First-principles data

Formula & Symmetry & System & Functional & Quadrupolar coupling constant χ of oxygen-17 [MHz] & Voronoi spin population of the atom [electrons] \\
\hline
α-quartz silicon(IV) oxide & P3$_{2}$21, trigonal & $\mathrm{O_{i}}$-$\mathrm{O_{i}}$, charge 0, spin 1, about C1 symmetry, nucleus: O with 2 Si at 1.61 to 1.62 Å, 2.41 Å from the atom with the most spin & r2SCAN on HSE06 geometries & -5.76 & 0.016 \\
monoclinic hafnium(IV) oxide & P2$_{1}$/c, monoclinic & point defect $\mathrm{V_{O}}$, charge -1, spin 1/2, on the O site with 4 Hf at a mean 2.20 Å, about C1 symmetry, nucleus: O with 3 Hf at 2.02 to 2.10 Å, 2.08 Å from the atom with the most spin & r2SCAN on HSE06 geometries & 0.81 & 0.048 \\